Computed values

Ti diffusion along the Σ11 (332)[1-10] symmetric tilt grain boundary in bcc Mo
functional: RPBE
remark: the same calculation in r2SCAN missed its lab check
activation energy including any defect formation (along [1-10]): 3.06 eV
activation energy including any defect formation (along [11-3]): 2.68 eV
activation energy in the easiest direction minus the bulk's: -1.41 eV
activation energy in the easiest direction minus the bulk's, plus the segregation energy: -1.32 eV

an O vacancy with added H near the interface of amorphous ZrO2 on amorphous Al2O3, 0.6 Å into the amorphous ZrO2 from interface 1
functional: HSE06
remark: one site in one model; the passivant doesn't stay bonded at the defect; its depth differs with its charge; this method missed its lab check
isotropic Zr-91 hyperfine coupling of the atom with the most spin (charge state +2): -331.5 MHz

rearranged form of bare β-Si3N4(0001), recoil ejection of Si from the surface, kick 50° from the outward normal at a random open azimuth to the Si atom, which has 3 Si-N bonds to the surface and lies 0.66 Å below the highest atom, 1.50 nm² cell at 0 K, one trajectory after a recoil of 22.33 eV
functional: r2SCAN molecular dynamics
gain in potential energy (at 60.52 fs): 12.39 eV
gain in potential energy (at 71.24 fs): 13.45 eV
gain in potential energy (at 99.06 fs): 15.44 eV

bare β-Ga2O3(010), C atom (bonded to O and Mo; one of 5 alike) of intact adsorbed Mo(CO)6, coverage 0.73 per nm²
functional: r2SCAN on r2SCAN+rVV10 geometries
remark: the surface is metastable, as it has a lower form; less sure, as electrons probably drifted into a level that the hole pulls down
Bader charge of C (with the core hole, counting its charge): 0.36 e
adsorbate's gain of Bader electrons with the core hole (which overstates the charge transfer): 0.29

reaction of the HF₂⁻ anion with Sn(OH)₃–OSn(OH)₃ (model compound for SnO₂) that cleaves the Sn–O linkage in water, plus 6 explicit H2O, etchant conc. 1 M, route beginning with attachment of the incoming group to the metal
functional: PBE0-D3(BJ)/SMD//B3LYP-D4
remark: this method missed its lab check; the change with temperature is unreliable; the metal has fewer neighbors than in many solids, so may react far more easily than its film; the metal may hold too few waters; ωB97M-V's barriers on metals are below measured ones; forms with a further bridge, which can be much lower, were left out
log10 of the Eyring rate per bond in s⁻¹ (80 °C, 1 mol/L of etchant): 4.7

gas-phase oxidative addition Ru(tmm)(CO)2 + Cl2 → Ru(tmm)Cl2(CO)2, tmm: trimethylenemethane
functional: PBE0-D3(BJ) on a saddle from the learned potential OrbMol-v2
remark: not checked against measurements; DFT didn't confirm this saddle
transition-state electronic energy relative to the separated reactants (singlet path): 4.0 kJ/mol

amorphous In-Ga oxide (In:Ga = 1:5), O atom (bonded to 3 Ga at 1.89 to 1.90 Å), defect-free, quenched sample 4
functional: LAK on r2SCAN geometries
remark: such values missed their lab check; a learned potential made the glass
quadrupole coupling C_Q of ¹⁷O: 4.51 MHz

COOH* on Rh(111) at an acac precoverage of 1.3 nm⁻², 1.57 nm² cell, acac: acetylacetonate
functional: rev-vdW-DF2
remark: this method missed its lab check on clean surfaces
formation energy (against H2O(g), CH4(g) and H2(g)): 0.93 eV

second activated complex formed as water breaks the In–As bond of In(OH)₂(H₂O)-AsH₂ (a cluster mimicking InAs) in an aqueous medium, 2 further explicit waters, in pure water, hydrolysis; at this point: In-As breaks
functional: ωB97M-V/SMD//B3LYP-D4
In-As Wiberg bond order (bond to the leaving group): 0.16
intrinsic atomic orbital charge on the central In: 1.53 e
intrinsic atomic orbital charge on the leaving As: 0.17 e

C [Fd3̄m, no. 227], pair made of a beryllium substitutional and an oxygen substitutional, most stable geometry for each charge state
functional: r2SCAN
relaxation volume (charge -2, Fermi level at the valence band top): 6.3 Å³
relaxation volume (charge -2, Fermi level at the conduction band bottom): 4.7 Å³
slope of the formation energy with tensile biaxial strain in the (001) plane (charge -2, Fermi level at the valence band top, minimum over orientations): -357 meV/%
slope of the formation energy with tensile biaxial strain in the (001) plane (charge -2, Fermi level at the valence band top, maximum over orientations): -237 meV/%
slope of the formation energy with tensile strain under uniaxial stress along [110] (charge -2, Fermi level at the valence band top, minimum over orientations): -295 meV/%
slope of the formation energy with tensile strain under uniaxial stress along [110] (charge -2, Fermi level at the valence band top, maximum over orientations): -54 meV/%

clean CuO(111) surface, reaction CuCl2(PMe3)* + 2 H* (on O) → Cu vacancy holding 2 H + CuCl2(PMe3)(g) at a top Cu atom (originally bonded to 3 O), 1.39 nm² surface cell
functional: rev-vdW-DF2//r2SCAN+rVV10
remark: not checked against measurements; a state may be metastable; another spin state is close in energy; its electronic state is in doubt; r2SCAN+rVV10 distorts this crystal's cell
desorption energy of the etch product: 2.29 eV

periclase (MgO), pair made of substitutional boron on the magnesium site and a vacancy on the oxygen sublattice, charge 0, spin 1/2, about Cs symmetry, nucleus: O with 5 Mg at 1.98 to 2.06 Å, 2.75 Å from the atom with the most spin
functional: HSE06
isotropic ¹⁷O hyperfine coupling a: -15.7 MHz
axial ¹⁷O hyperfine coupling b (A∥ = a + 2b): -2.37 MHz
quadrupole coupling eQVzz/h of ¹⁷O: 1.26 MHz
field-gradient asymmetry η: 0.15
net spin on the atom (in its Voronoi cell): 0.020 electrons
net s spin on the atom (in its PAW sphere): 0.002 electrons

Si₂H₆* → SiH₃SiH₂* + H* on Ir(111) with 2.5 nm⁻² of preadsorbed N,N'-dimethylacetamidinate, 1.61 nm² cell, Me-amd: N,N'-dimethylacetamidinate
functional: rev-vdW-DF2
remark: this method missed its lab check on clean surfaces' barriers; it may split as it lands; the saddle is mainly another motion than the bond's breaking; further bonds break past the saddle
activation barrier from the adsorbed reactant: 0.28 eV

pristine (111) facet of Au, ordered monolayer of the phosphonic acid C11H25O3P (R-PO(OH)2 → RPO3H* + ½ H2, R = undecyl), surface density 3.92 molecules per nm², 2 in each cell
functional: BEEF-vdW on rev-vdW-DF2 geometries
remark: this kind of calculation missed its lab check; such changes were mostly too negative; without the herringbone reconstruction
change in work function on coating: -0.38 eV

bixbyite-phase Y₂O₃(111) after hydroxylation, with 3.1 OH/nm² in bridging positions, surface O atom (bonded to 3 Y, and to Mo of the adsorbate; 0.8 Å below the adsorbate-free surface's top heavy atom) beside reacted MoO2Cl2 (split into ClMoO2 (on O and Y) and Cl (on Y)), adsorbate coverage of 0.52 per nm²
functional: r2SCAN ΔSCF on r2SCAN+rVV10 geometries
remark: its lab check passed, but had no case like this; other products may be lower
core-level O 1s binding energy (from the vacuum level of the adsorbate-free surface, calibrated to one measured line): 534.12 eV
core-level O 1s binding-energy shift (relative to the substrate's own line): 1.23 eV
initial-state part of the O 1s shift (relative to the substrate's own line): 1.22 eV
final-state (screening) part of the O 1s shift (relative to the substrate's own line): 0.01 eV

H₃PO₄-induced splitting of Cd(OH)(H₂O)₂-SeH (CdSe model cluster) at its Cd–Se bond under aqueous conditions, adduct-free direct pathway, 1 M etchant, 3 added explicit waters
functional: ωB97M-V/SMD//B3LYP-D4
remark: this method missed its lab check; includes the metal's uptake of water; the metal may hold too few waters
Gibbs energy of the reactant complex relative to the separated reactants (25 °C): -57.5 kJ/mol
Gibbs energy of the transition state relative to the separated reactants (2 Cd-O bonds form and Cd-Se breaks, 25 °C): -14.8 kJ/mol
Gibbs energy of the product complex relative to the separated reactants (25 °C): -22.8 kJ/mol